Simulation summary

Calculations on Ir3CoBa2As4 (C222) with GGA-PBEsol (remark: doubtful: it relaxed to a cell whose proportions differ from the given one's by over 8%) yield a bulk modulus of 87 GPa.